## Bi4I2Ru (space group I4/m)
r²SCAN results
hole Fröhlich polaron binding energy: 39 meV
Fröhlich polaron binding energy Ep (electron): 15 meV

## ordered W0.5Mo0.5Se2 (space group Cmm2), negative charge carriers (e⁻)
r²SCAN with spin–orbit coupling results
remark: The undoped crystal's own electrons and holes change the coefficient by 10 μV/K or more up to 10¹⁸ per cm³ at 900 K, and the second set's often at heavier doping and lower temperature too. Those values hang on the gap, and on giving electrons and holes the same relaxation time. r2SCAN usually makes a gap too narrow. HSE06 gives these bands a gap of 1.43 eV
maximum S²σ/τ at room temperature for abs(S) ≥ 100 μV/K: 16 ×10¹⁰ W/(m K² s)

## InSnTe (space group R-3m)
HSE06 with spin–orbit coupling results
intrinsic σ/τ along the a axis at room temperature: 0.0073 ×10¹⁸ per Ω m s
intrinsic σ/τ along the a axis at 600 K: 0.16 ×10¹⁸ per Ω m s
intrinsic σ/τ along the a axis at 900 K: 0.60 ×10¹⁸ per Ω m s
intrinsic σ/τ along c at room temperature: 0.024 ×10¹⁸ per Ω m s
intrinsic σ/τ along c at 600 K: 0.39 ×10¹⁸ per Ω m s
intrinsic σ/τ along c at 900 K: 1.2 ×10¹⁸ per Ω m s

## Ca3Ge3Mo2O12 (space group Ia-3d)
r²SCAN+U results
volume per atom: 12.3 Å³/atom

## AlCdGd3S7 (space group P6_3)
r²SCAN results
percent a-axis strain at 1% volumetric strain: 0.34
percent c-axis strain at 1% volumetric strain: 0.32

## BLa3N2O3 (space group Pnma)
r²SCAN results
specific isochoric heat capacity cv at T = 298 K: 0.341 J/g·K

## NaO2Tb (space group I4_1/amd)
r²SCAN results
average on-site force constant of Na: 75 N/m
average on-site force constant of Tb: 241 N/m
average on-site force constant of O: 143 N/m

## Mg3Ga2Se6 (space group R3), electrons
HSE06 with spin–orbit coupling results
maximum PF/τ at room temperature: 2.0 ×10¹⁰ W/(m K² s)
maximum PF/τ at 600 K: 5.2 ×10¹⁰ W/(m K² s)
maximum PF/τ at 900 K: 9.0 ×10¹⁰ W/(m K² s)

## Bi2F2O9Rb2Se3 (space group Cm)
r²SCAN results
vibrational frequency with the highest IR intensity: 666 cm^-1
integrated intensity of the strongest infrared absorption band: 1704 km/mol
IR intensity summed over all modes: 11446 km/mol
highest polar longitudinal optical phonon frequency: 830 cm^-1

## Al2F9In (space group P321)
r²SCAN results
remark: signs depend on the cell's orientation
linear electrooptic coefficient r41 (ionic term): -0.48 pm/V
linear electrooptic coefficient r11 (ionic term): 0.01 pm/V

## O7SeTe2 (space group Pmn2_1)
r²SCAN+rVV10 and r²SCAN results
mean longitudinal optical phonon energy: 54 meV

## FeMg30MnO32 (space group Pmmm), T = 300 K
r²SCAN+U results
lattice component of thermal conductivity (κl): 27 W m-1 K-1
lattice thermal conductivity without isotope scattering: 28 W m-1 K-1
lattice thermal conductivity of a polycrystal with 100 nm grains: 12 W m-1 K-1
lattice contribution to the thermal diffusivity: 8.2 mm²/s
isochoric heat capacity per unit volume: 3.29 MJ/(m³ K)
anharmonic phonon linewidth as a percentage of phonon frequency (weighted by heat capacity): 0.86

## Sr3NiIrO6 (space group R-3c)
r²SCAN+U results
vibrational free energy at 50 K: 52 meV/atom
vibrational free energy at 100 K: 50 meV/atom
vibrational free energy at 200 K: 37 meV/atom
vibrational free energy at 298 K: 16 meV/atom
vibrational free energy at 600 K: -87 meV/atom
vibrational free energy at 1000 K: -281 meV/atom

## Ca3IrN3 (space group Cmcm)
r²SCAN results
calculated band gap in the presence of spin-orbit coupling: 0.00 eV

## Ag2Se (space group Pnma)
r²SCAN results
vibrational free energy at 50 K: 15 meV/atom
vibrational free energy at 100 K: 5 meV/atom
vibrational free energy at 200 K: -28 meV/atom
vibrational free energy at 298 K: -74 meV/atom
vibrational free energy at 600 K: -258 meV/atom
vibrational free energy at 1000 K: -562 meV/atom

## NiPdPt2O6 (space group Cmmm)
r²SCAN+U results
formation energy: -0.84 eV per atom